{"compound": "TiHfGe2Sb2", "space_group": "P4mm, no. 99", "system": "121Sb Mössbauer spectroscopy", "method": "r2SCAN meta-GGA", "average Mössbauer isomer shift (IS) referenced to InSb [mm/s]": 0.21}
{"compound": "Ba4Sb2SiSe11", "space_group": "Cmc21", "system": "121Sb Mössbauer spectrum", "method": "r²SCAN+rVV10", "average Mössbauer isomer shift (IS) referenced to InSb [mm/s]": -4.31}
{"compound": "CaBaK2Sb2", "space_group": "Pmc2_1, no. 26", "system": "121Sb Mössbauer spectroscopy", "method": "r²SCAN+rVV10", "average Mössbauer isomer shift (IS) referenced to InSb [mm/s]": 1.30}
{"compound": "Ca2Rh4PtSb3", "space_group": "P-4m2", "system": "121Sb Mössbauer spectrum", "method": "r2SCAN meta-GGA", "average Mössbauer isomer shift (IS) referenced to InSb [mm/s]": 1.76}
{"compound": "InSb2Se4Br", "space_group": "C2/m, no. 12", "system": "121Sb Mössbauer spectroscopy", "method": "r²SCAN+rVV10", "average Mössbauer isomer shift (IS) referenced to InSb [mm/s]": -6.07}
{"compound": "Pd4Ti2HfSb4", "space_group": "I-42m, no. 121", "system": "121Sb Mössbauer spectroscopy", "method": "r2SCAN meta-GGA", "average Mössbauer isomer shift (IS) referenced to InSb [mm/s]": 1.74}
{"compound": "Ba2Sb2S5", "space_group": "Ima2", "system": "121Sb Mössbauer spectrum", "method": "r²SCAN+rVV10", "average Mössbauer isomer shift (IS) referenced to InSb [mm/s]": -4.52}
{"compound": "HfTiSbAs", "space_group": "P-6m2", "system": "121Sb Mössbauer spectrum", "method": "r2SCAN meta-GGA", "average Mössbauer isomer shift (IS) referenced to InSb [mm/s]": 1.40}
{"compound": "La2NiSb2", "space_group": "P63/mmc", "system": "121Sb Mössbauer spectrum", "method": "r²SCAN+rVV10", "average Mössbauer isomer shift (IS) referenced to InSb [mm/s]": 1.55}
{"compound": "AgCaSb2", "space_group": "P4/nmm, no. 129", "system": "121Sb Mössbauer spectroscopy", "method": "r²SCAN+rVV10", "average Mössbauer isomer shift (IS) referenced to InSb [mm/s]": -0.95}
{"compound": "SbSe2", "space_group": "C2/m, no. 12", "system": "121Sb Mössbauer spectroscopy", "method": "r²SCAN+rVV10", "average Mössbauer isomer shift (IS) referenced to InSb [mm/s]": -5.90}
{"compound": "La6Sb5As", "space_group": "C2/m, no. 12", "system": "121Sb Mössbauer spectroscopy", "method": "r²SCAN+rVV10", "average Mössbauer isomer shift (IS) referenced to InSb [mm/s]": 1.03}
{"compound": "AlCs6Sb3", "space_group": "P2_1/m, no. 11", "system": "121Sb Mössbauer spectroscopy", "method": "r²SCAN+rVV10", "average Mössbauer isomer shift (IS) referenced to InSb [mm/s]": 0.86}
{"compound": "Pt2Ca3Sb3", "space_group": "Cmcm, no. 63", "system": "121Sb Mössbauer spectroscopy", "method": "r2SCAN meta-GGA", "average Mössbauer isomer shift (IS) referenced to InSb [mm/s]": 1.03}
{"compound": "AuPt3Sr2Sb4", "space_group": "P-4m2, no. 115", "system": "121Sb Mössbauer spectroscopy", "method": "r2SCAN meta-GGA", "average Mössbauer isomer shift (IS) referenced to InSb [mm/s]": 0.28}
{"compound": "CaLa2Pd4Sb3", "space_group": "P-4m2", "system": "121Sb Mössbauer spectrum", "method": "r2SCAN meta-GGA", "average Mössbauer isomer shift (IS) referenced to InSb [mm/s]": 1.88}
{"compound": "Mg4FrSb3", "space_group": "P4/mmm, no. 123", "system": "121Sb Mössbauer spectroscopy", "method": "r²SCAN+rVV10", "average Mössbauer isomer shift (IS) referenced to InSb [mm/s]": 0.97}
{"compound": "MgBaK2Sb2", "space_group": "Pmc2_1, no. 26", "system": "121Sb Mössbauer spectroscopy", "method": "r²SCAN+rVV10", "average Mössbauer isomer shift (IS) referenced to InSb [mm/s]": 1.19}
{"compound": "Ba5Sb8S17", "space_group": "C2/c, no. 15", "system": "121Sb Mössbauer spectroscopy", "method": "r²SCAN+rVV10", "average Mössbauer isomer shift (IS) referenced to InSb [mm/s]": -5.01}
{"compound": "Ba2Sr4Sb3F2", "space_group": "I4/mmm", "system": "121Sb Mössbauer spectrum", "method": "r²SCAN+rVV10", "average Mössbauer isomer shift (IS) referenced to InSb [mm/s]": 1.54}
{"compound": "Rh4La2Sb3", "space_group": "Cmce, no. 64", "system": "121Sb Mössbauer spectroscopy", "method": "r2SCAN meta-GGA", "average Mössbauer isomer shift (IS) referenced to InSb [mm/s]": 1.40}
{"compound": "Hf2ZrPt4Sb4", "space_group": "I-42m", "system": "121Sb Mössbauer spectrum", "method": "r2SCAN meta-GGA", "average Mössbauer isomer shift (IS) referenced to InSb [mm/s]": 1.78}
{"compound": "CeSb2", "space_group": "Cmce", "system": "121Sb Mössbauer spectrum", "method": "r²SCAN+rVV10", "average Mössbauer isomer shift (IS) referenced to InSb [mm/s]": -0.47}
{"compound": "KCd4Sb3", "space_group": "R-3m", "system": "121Sb Mössbauer spectrum", "method": "r²SCAN+rVV10", "average Mössbauer isomer shift (IS) referenced to InSb [mm/s]": 0.34}